{"compound": "trigonal KCsPF₆", "space_group": "P3m1", "method": "HSE06", "formation energy per atom [eV atom⁻¹]": -2.49}
{"compound": "tetragonal Cu₂LuLaO₂Se₂", "space_group": "P4mm", "system": "-2.4% uniaxial strain along [100]", "method": "r²SCAN", "ε(0)": 19.8}
{"compound": "B4 zinc oxide", "system": "+2.25% shear strain between [0001] and [1-100]", "experiment": "unstrained ZnO (P63mc): band gap = 3.2 eV (300 K)", "method": "HSE06", "computed lowest direct bandgap [eV]": 2.485}
{"compound": "cubic In₄PTe₃", "space_group": "Pm3̄m", "method": "GGA-PBEsol", "bulk modulus [GPa]": 55}
{"compound": "triclinic Ga₄Se₂Te₃S", "space_group": "P1", "method": "BLYP", "remark": "doubtful: it includes the strain energy of another functional's geometry", "ΔE_mix vs. Imm2 Ga₂SeTe₂ and Imm2 Ga₂SeS₂ [meV atom⁻¹]": 16.37}
{"compound": "tetragonal AlCu₂AgO₄", "space_group": "I4̄2m", "method": "HISS", "net spin moment [μB per atom]": 0.25}
{"compound": "tetragonal Li₃BrI₂", "space_group": "I4/mmm", "method": "GGA-PBEsol", "one-third of the trace of the high-frequency dielectric tensor": 4.064, "direction-averaged n(0)": 2.016, "n_e − n_o": -0.018}
{"compound": "Ag4PbSiS6", "space_group": "Cm", "method": "MS1", "formation energy per atom [eV atom⁻¹]": -0.19}
{"compound": "hexagonal Ga₃Ru₂La", "space_group": "P6/mmm", "method": "LDA", "V/N [A^3/atom]": 17.1}
{"compound": "BeNa2SiSe4", "space_group": "I-4", "method": "r²SCAN", "average electron effective mass [m0]": 0.27}
{"compound": "trigonal Al₂NP", "space_group": "P3m1", "system": "+1% biaxial strain in the (0001) plane", "method": "r²SCAN", "computed energy gap [eV]": 0.35}
{"compound": "hexagonal Ga₂Zr", "space_group": "P6/mmm", "system": "+1.5% shear strain between [0001] and [11-20]", "method": "r2SCAN+SOC", "DOS near E_F (about ±0.2 eV) [states/eV per atom]": 0.166, "E_strain [meV atom⁻¹]": 1.045, "shearing stress [GPa]": 1.259}
{"compound": "cubic InIrTaLi", "space_group": "F4̄3m", "method": "GGA-PBEsol", "remark": "without LO-TO splitting", "ω_max(Γ) [cm-1]": 410}
{"compound": "CoNiAgIr", "space_group": "Pmm2", "method": "GGA-PBEsol", "DOS near E_F (about ±0.2 eV) [states/eV per atom]": 1.388, "average band velocity magnitude at E_F [10⁵ m/s]": 2.151, "spin polarization near E_F [%]": -38.08, "G_VRH [GPa]": 73.41, "polycrystalline Young's modulus (Hill) [GPa]": 195.5, "largest atomic spin magnetic moment [μ_B]": 1.656}
{"compound": "monoclinic CdPb₅S₆", "space_group": "C2/m", "method": "PET-OMAD-S (machine-learned potential)", "softest optical mode frequency at q = 0 (negative if unstable) [cm-1]": 44.23}
{"compound": "wurtzite-derived Mg₂SbN₃", "space_group": "Cmc2₁", "system": "-0.8% uniaxial strain along [001]", "method": "GGA-PBEsol", "E_strain [meV atom⁻¹]": 0.387, "uniaxial normal stress (compression negative) [GPa]": -1.064}
{"compound": "TiCuAl6", "space_group": "Cmmm", "method": "GGA-PBEsol", "V/N [A^3/atom]": 15.5}
{"compound": "monoclinic Ge₆STe₅", "space_group": "C2/m", "method": "r²SCAN", "remark": "doubtful: it includes the strain energy of another functional's geometry", "formation energy per atom [eV atom⁻¹]": 0.01}
{"compound": "rhombohedral Ga₂InScN₄", "space_group": "R3̄m", "system": "+2.4% biaxial strain in the (0001) plane", "method": "GGA-PBEsol", "V/N [A^3/atom]": 11.0}
{"compound": "monoclinic Sc₃LuN₂O₃", "space_group": "Cm", "method": "SevenNet-l3i5 (machine-learned potential)", "bulk modulus [GPa]": 127}
{"compound": "rhombohedral VBiSrBaO₆", "space_group": "R3", "method": "GGA-PBEsol", "V/N [A^3/atom]": 14.5}
{"compound": "Ag2CdGeS4", "space_group": "I-4", "system": "+2.25% biaxial strain in the (001) plane", "method": "r²SCAN", "softest optical mode frequency at q = 0 (negative if unstable) [cm-1]": 25.83}
{"compound": "monoclinic GeSbTe₃", "space_group": "P2₁/m", "system": "at 2 GPa", "method": "HSE06", "remark": "doubtful", "DOS near E_F (about ±0.2 eV) [states/eV per atom]": 0.467}
{"compound": "GaAlBAs3", "space_group": "P3m1", "system": "+1.5% biaxial strain in the (0001) plane", "method": "GGA-PBEsol", "computed energy gap [eV]": 0.18}
{"compound": "monoclinic ZnSn₂Pb₃Te₆", "space_group": "C2/m", "method": "GGA-PBEsol", "V/N [A^3/atom]": 30.8}
{"compound": "HfZrTaNb5S12", "space_group": "P1", "method": "GGA-PBEsol", "S-wave velocity of the polycrystalline material [km/s]": 2.915, "elastic Debye temperature θ_D [K]": 351.7}
{"compound": "BeZnS2", "space_group": "P-4m2", "method": "GGA-PBEsol", "formation energy per atom [eV atom⁻¹]": -0.93}
{"compound": "monoclinic Au₂MgGeS₂Se₂", "space_group": "C2", "method": "GGA-PBEsol", "formation energy per atom [eV atom⁻¹]": -0.44}
{"compound": "trigonal K₃HCl₂", "space_group": "P3̄m1", "system": "+1.5% uniaxial strain along [11-20]", "method": "PBEsol+D3(BJ)", "one-third of the trace of the high-frequency dielectric tensor": 2.488, "direction-averaged n(0)": 1.577}
{"compound": "PbSnO3", "space_group": "R-3", "system": "at 6 GPa", "method": "r²SCAN", "remark": "without LO-TO splitting", "ω_max(Γ) [cm-1]": 654}
{"compound": "monoclinic lithium nickel oxide", "space_group": "P2₁/c", "method": "LDA+U+SOC", "largest atomic spin magnetic moment [μ_B]": 0.959, "maximum absolute local orbital moment [μ_B]": 0.087}
{"compound": "K2ThSnS4", "space_group": "P2/m", "method": "r²SCAN", "remark": "without LO-TO splitting", "ω_max(Γ) [cm-1]": 289}